La2AuGaTe5 [Cmc21] was studied in r2SCAN+rVV10 shifted to the HSE06 gap, where its refractive index at long wavelengths equals 3.67, its electronic permittivity equals 13.5, its refractive index at 589 nm equals 4.03, its birefringence at long wavelengths equals 0.183, its birefringence at 589 nm equals 0.171 and its onset of direct absorption at 1 per μm equals 0.55 eV.
Within r2SCAN shifted to the HSE06 gap, Zr2ON2 [P1] is found to have a refractive index at long wavelengths of 2.57, an electronic permittivity of 6.60, a refractive index at 589 nm of 2.70, a birefringence at long wavelengths of 0.014, a birefringence at 589 nm of 0.014 and a Abbe number of 16.
LiNd2HO3 [Immm] was studied in r2SCAN shifted to the HSE06 gap, where its refractive index at long wavelengths equals 2.15, its electronic permittivity equals 4.61, its refractive index at 589 nm equals 2.20, its birefringence at long wavelengths equals 0.111, its birefringence at 589 nm equals 0.123 and its Abbe number equals 30.
Within r2SCAN+rVV10 shifted to the HSE06 gap, CsLuGeSe3 [P21/m, #11] is found to have a refractive index at long wavelengths of 2.59, an electronic permittivity of 6.73, a refractive index at 589 nm of 3.10, a birefringence at long wavelengths of 0.464, a birefringence at 589 nm of 1.385 and an onset of direct absorption at 1 per μm of 1.69 eV.
Within r2SCAN+rVV10 shifted to the HSE06 gap, LiInSe2 [Pna21] is found to have a refractive index at long wavelengths of 2.33, an electronic permittivity of 5.41, a refractive index at 589 nm of 2.49, a birefringence at long wavelengths of 0.016, a birefringence at 589 nm of 0.020 and an onset of direct absorption at 1 per μm of 2.70 eV. Experimentally, it has a refractive index of 2.339 (single crystal, at 1000 nm, middle principal value, as-grown crystal, n_Y).
Within r2SCAN shifted to the HSE06 gap, Au2F5 [C2/c, #15] is found to have a refractive index at long wavelengths of 3.24, an electronic permittivity of 10.5, a birefringence at long wavelengths of 2.705, a birefringence at 589 nm of 1.792, an onset of direct absorption at 1 per μm of 0.85 eV and a calculated onset above band gap of 0.07 eV.
Sr2OSe [P21/c, #14] was studied in r2SCAN+rVV10 shifted to the HSE06 gap, where its refractive index at long wavelengths equals 2.04, its electronic permittivity equals 4.17, its refractive index at 589 nm equals 2.11, its birefringence at long wavelengths equals 0.009, its birefringence at 589 nm equals 0.011 and its Abbe number equals 20.
Rb3Bi(PO4)2 [P-3m1] was studied in r2SCAN shifted to the HSE06 gap, where its refractive index at long wavelengths equals 1.70, its electronic permittivity equals 2.88, its refractive index at 589 nm equals 1.72, its birefringence at long wavelengths equals 0.009, its birefringence at 589 nm equals 0.010 and its Abbe number equals 45.
CH4N4O2 [Fdd2] was studied in r2SCAN+rVV10 shifted to the HSE06 gap, where its refractive index at long wavelengths equals 1.77, its electronic permittivity equals 3.14, its refractive index at 589 nm equals 1.82, its birefringence at long wavelengths equals 0.372, its birefringence at 589 nm equals 0.424 and its Abbe number equals 23.
C7H5NO3S [P21/c, #14] was studied in r2SCAN+rVV10 shifted to the HSE06 gap, where its refractive index at long wavelengths equals 1.78, its electronic permittivity equals 3.17, its refractive index at 589 nm equals 1.83, its birefringence at long wavelengths equals 0.288, its birefringence at 589 nm equals 0.318 and its Abbe number equals 22.
Within r2SCAN shifted to the HSE06 gap, TbCoH4 [Cmcm, #63] is found to have a refractive index at long wavelengths of 2.92, an electronic permittivity of 8.54, a refractive index at 589 nm of 3.45, a birefringence at long wavelengths of 0.071, a birefringence at 589 nm of 0.307 and an onset of direct absorption at 1 per μm of 2.04 eV.
Within r2SCAN+rVV10 shifted to the HSE06 gap, Rb3K3HgBr8 [R-3m] is found to have a refractive index at long wavelengths of 1.67, an electronic permittivity of 2.79, a refractive index at 589 nm of 1.71, a birefringence at long wavelengths of 0.001, a birefringence at 589 nm of 0.000 and a Abbe number of 23.
Within r2SCAN shifted to the HSE06 gap, Bi(SeO3)Cl [P212121] is found to have a refractive index at long wavelengths of 2.03, an electronic permittivity of 4.13, a refractive index at 589 nm of 2.09, a birefringence at long wavelengths of 0.098, a birefringence at 589 nm of 0.108 and a Abbe number of 25.
LaRuO4F [C2/m, #12] was studied in r2SCAN shifted to the HSE06 gap, where its refractive index at long wavelengths equals 1.95, its electronic permittivity equals 3.81, its refractive index at 589 nm equals 2.05, its birefringence at long wavelengths equals 0.167, its birefringence at 589 nm equals 0.211 and its onset of direct absorption at 1 per μm equals 2.54 eV.
Within r2SCAN+U shifted to the HSE06 gap, Cs2KCeBr6 [Fm-3m] is found to have a refractive index at long wavelengths of 1.58, an electronic permittivity of 2.50, a refractive index at 589 nm of 1.60, a Abbe number of 51, an onset of direct absorption at 1 per μm of 6.00 eV and a calculated onset above band gap of 1.28 eV.
Li2BaSe2 [I4/mmm] was studied in r2SCAN shifted to the HSE06 gap, where its refractive index at long wavelengths equals 2.24, its electronic permittivity equals 5.02, its refractive index at 589 nm equals 2.36, its birefringence at long wavelengths equals 0.015, its birefringence at 589 nm equals 0.022 and its onset of direct absorption at 1 per μm equals 2.94 eV.
K6CuSi2O8 [P-1] was studied in r2SCAN shifted to the HSE06 gap, where its refractive index at long wavelengths equals 1.57, its electronic permittivity equals 2.45, its refractive index at 589 nm equals 1.58, its birefringence at long wavelengths equals 0.072, its birefringence at 589 nm equals 0.084 and its Abbe number equals 45.
KTaBr3Cl3 [R3m, #160] was studied in r2SCAN+rVV10 shifted to the HSE06 gap, where its refractive index at long wavelengths equals 1.96, its electronic permittivity equals 3.83, its refractive index at 589 nm equals 2.08, its birefringence at long wavelengths equals 0.009, its birefringence at 589 nm equals 0.028 and its Abbe number equals 8.1.
Ba3SnS4 [Pmm2, #25] was studied in r2SCAN+rVV10 shifted to the HSE06 gap, where its refractive index at long wavelengths equals 2.50, its electronic permittivity equals 6.26, its refractive index at 589 nm equals 2.59, its birefringence at long wavelengths equals 0.179, its birefringence at 589 nm equals 0.311 and its onset of direct absorption at 1 per μm equals 1.30 eV.
SrGeN2 [I-42d] was studied in r2SCAN shifted to the HSE06 gap, where its refractive index at long wavelengths equals 2.23, its electronic permittivity equals 4.98, its refractive index at 589 nm equals 2.30, its birefringence at long wavelengths equals 0.110, its birefringence at 589 nm equals 0.115 and its Abbe number equals 25.
Within r2SCAN+U shifted to the HSE06 gap, Cs2U2O5F2 [C2/m] is found to have a refractive index at long wavelengths of 1.79, an electronic permittivity of 3.20, a refractive index at 589 nm of 1.82, a birefringence at long wavelengths of 0.067, a birefringence at 589 nm of 0.074 and a Abbe number of 32.
K2PbPuBr8 [P2/m, #10] was studied in r2SCAN+rVV10 shifted to the HSE06 gap, where its refractive index at long wavelengths equals 1.96, its electronic permittivity equals 3.83, its refractive index at 589 nm equals 2.01, its birefringence at long wavelengths equals 0.139, its birefringence at 589 nm equals 0.230 and its onset of direct absorption at 1 per μm equals 1.33 eV.
Within r2SCAN shifted to the HSE06 gap, Li4TiTe3O12 [P2, #3] is found to have a refractive index at long wavelengths of 2.02, an electronic permittivity of 4.10, a refractive index at 589 nm of 2.09, a birefringence at long wavelengths of 0.109, a birefringence at 589 nm of 0.120 and a Abbe number of 20.
Mg3BiSb [P21/m, #11] was studied in r2SCAN shifted to the HSE06 gap+SOC, where its refractive index at long wavelengths equals 3.28, its electronic permittivity equals 10.7, its refractive index at 589 nm equals 4.02, its birefringence at long wavelengths equals 0.093, its birefringence at 589 nm equals 0.203 and its onset of direct absorption at 1 per μm equals 1.13 eV.
Within r2SCAN shifted to the HSE06 gap, Y(SeO3)F [P-1, #2] is found to have a refractive index at long wavelengths of 1.71, an electronic permittivity of 2.92, a refractive index at 589 nm of 1.73, a birefringence at long wavelengths of 0.174, a birefringence at 589 nm of 0.186 and a Abbe number of 44.
AgCrZrS4 [P2/m, #10] was studied in r2SCAN shifted to the HSE06 gap, where its refractive index at long wavelengths equals 3.02, its electronic permittivity equals 9.12, its refractive index at 589 nm equals 3.71, its birefringence at long wavelengths equals 0.218, its birefringence at 589 nm equals 0.429 and its onset of direct absorption at 1 per μm equals 1.50 eV.
Within r2SCAN+rVV10 shifted to the HSE06 gap, SnSbS2Cl [P21/m, #11] is found to have a refractive index at long wavelengths of 3.02, an electronic permittivity of 9.14, a refractive index at 589 nm of 3.90, a birefringence at long wavelengths of 1.187, a birefringence at 589 nm of 2.599 and an onset of direct absorption at 1 per μm of 1.72 eV.
Within r2SCAN shifted to the HSE06 gap, KLi2PbF8 [P-1, #2] is found to have a refractive index at long wavelengths of 1.47, an electronic permittivity of 2.17, a refractive index at 589 nm of 1.49, a birefringence at long wavelengths of 0.130, a birefringence at 589 nm of 0.150 and a Abbe number of 36.
SrHfTe3 [C2/m, #12] was studied in r2SCAN+rVV10 shifted to the HSE06 gap, where its refractive index at long wavelengths equals 2.86, its electronic permittivity equals 8.18, its refractive index at 589 nm equals 4.17, its birefringence at long wavelengths equals 0.270, its birefringence at 589 nm equals 1.279 and its onset of direct absorption at 1 per μm equals 1.96 eV.
Within r2SCAN+rVV10 shifted to the HSE06 gap, Cs4Ge(P2S6)2 [C2/c, #15] is found to have a refractive index at long wavelengths of 2.09, an electronic permittivity of 4.37, a refractive index at 589 nm of 2.18, a birefringence at long wavelengths of 0.160, a birefringence at 589 nm of 0.187 and a Abbe number of 17.
Within r2SCAN shifted to the HSE06 gap, Ba3AgBiO6 [R-3c, #167] is found to have a refractive index at long wavelengths of 2.04, an electronic permittivity of 4.16, a refractive index at 589 nm of 2.10, a birefringence at long wavelengths of 0.051, a birefringence at 589 nm of 0.060 and a Abbe number of 21.
Fr3Ca2Cl7 [I4/mmm] was studied in r2SCAN+rVV10 shifted to the HSE06 gap, where its refractive index at long wavelengths equals 1.66, its electronic permittivity equals 2.77, its refractive index at 589 nm equals 1.68, its birefringence at long wavelengths equals 0.004, its birefringence at 589 nm equals 0.004 and its Abbe number equals 48.